First-principles data

r2SCAN ΔSCF on r2SCAN+rVV10 geometries gives an N atom (bonded to 3 F, and to Hf of the surface) of intact adsorbed NF3 on HfO2(001) (monoclinic, fluorinated, bridging F: 7.6 nm⁻²) (at a coverage of 0.95/nm²) (remark: its lab check passed, but had no case like this; one of several forms of this termination; the surface is metastable, as it has a lower form; at best metastable, as a reacted form is lower; less sure, as electrons probably drifted into a level that the hole pulls down) a N 1s core-level binding energy (CLBE, from the surface's pre-adsorption vacuum level, aligned to one measured peak) of 413.60 eV.

HSE06-D3(BJ)//r2SCAN+rVV10 with a ωB97M-V cluster correction gives the etch step (*O)2SiF2 + HF(g) + H2O(g) → (*O)SiF3 + *OH + H2O(g) (HF breaking the Si-O back bond, with H2O as the proton's relay; once the site has reacted with 1 HF) on α-quartz SiO2(10-10) at 7.6 vicinal silanol groups/nm² (lateral cell size: 1.31 nm²) (remark: not checked against measurements) a pre-reaction coadsorption energy of the two molecules (negative values indicate binding) of -1.19 eV, an overall reaction energy (isolated reactants to isolated products) of -0.27 eV and a reaction energy before product desorption (relative to isolated reactants) of -0.26 eV.

ωB97M(2) with measured sublimation enthalpies gives the reaction 2 MoO2F2(g) + 3/2 CH3CH2I(g) → Mo(s) + MoOF4(g) + 3 CO(g) + 3 H2(g) + 3/2 HI(g) (remark: the same calculation in ωB97M-V missed its lab check) a ΔH(298 K) of reaction of 3.91 eV.

r2SCAN+rVV10 on rev-vdW-DF2 geometries gives an ordered monolayer of the alkyne C10H18 (R-C≡CH → RCC* + ½ H2, R = octyl) on bare Ir(111) surface (surface density 4.49 molecules per nm², 2 in each cell) (remark: this kind of calculation missed its lab check; such changes were mostly too negative) a work function shift ΔΦ on coating of -1.90 eV.

r2SCAN-D4/SMD//B3LYP-D4 predicts that the aqueous cleavage of the Si-O bond of SiF2-O in the ring SiF2O(SiH2O) (a cluster model of strained SiO2) by F⁻ (microsolvated by 3 extra waters, 1 mol/L etchant, associative route) (remark: this method missed its lab check; rough, as its top isn't a saddle) has a ΔG‡ at 25 °C (maximum rise in G from the reactants or any prior minimum) of 30.4 kJ mol⁻¹ and a log10(k_Eyring/s⁻¹) per bond at 25 °C with 1 mol/L etchant of 7.5.

r2SCAN+rVV10 gives the reaction Pb* + 2 F* + 2 H2(g) → Pb vacancy + PbH2(g) + 2 HF(g) at a top Pb atom (originally bonded to 7 F) on (111) surface of β-PbF2 (in-plane supercell area: 1.35 nm2) (remark: this method missed its lab check on which materials etch; may include a rearrangement of the surface; the vacancy's form may be peculiar to r2SCAN+rVV10) an overall ΔE per removed atom of 5.03 eV.

r2SCAN ΔSCF on r2SCAN+rVV10 geometries gives a C atom (bonded to N and 3 C; C-N 1.48 Å, C-C 1.52 to 1.53 Å) of intact adsorbed SiH2(NHtBu)2 on adsorbate-free Si(100) with buckled Si-Si dimers in a p(2×2) arrangement (at a coverage of 0.42/nm²) (remark: not checked against measurements; at best metastable, as a reacted form is lower) a core-level C 1s binding-energy shift (relative to C bonded to N and 3 C in gaseous SiH2(NHtBu)2) of -0.04 eV, an initial-state part of the C 1s shift (relative to C bonded to N and 3 C in gaseous SiH2(NHtBu)2) of 1.31 eV and a final-state (screening) part of the C 1s shift (relative to C bonded to N and 3 C in gaseous SiH2(NHtBu)2) of -1.35 eV.

r2SCAN on r2SCAN+rVV10 geometries predicts that a C atom (bonded to H and 2 C, and to Al of the surface; C-C 1.41 to 1.48 Å, C-surface Al 2.14 Å) of adsorbed Pt(MeCp)Me3 (with a ligand detached from its metal) on clean AlN(10-10) surface (at a coverage of 1.08/nm²) (remark: partly dissociated, with a bond stretched by over 18%) has a Q_Bader of C (ground state) of -0.39 e, a Bader charge on C in the core-hole state, including the charge of the hole of -1.38 e and an adsorbate's uptake of Bader electrons in response to core ionisation (overstates the charge transfer) of 0.19.